Calculated properties

formula, space group, functional, volumetric mass density [g/cc], energy relative to competing phases [meV per atom]
KNa₂FeF₆, C2/m, r²SCAN+U, 2.58, 143